Simulation summary

Ca2Cs2BrCl5 (space group I4/mmm) by DFT-PBE => ρ_calc 2.981 g cm⁻³, average distance from each atom to its closest neighbor 2.974 angstrom, length of lattice vector a 7.722 angstrom, c lattice constant 11.27 angstrom, mean bond length at the Br site for 2-fold coordination 2.892 angstrom, mean bond length at the Cl site for 2-fold coordination 2.733 angstrom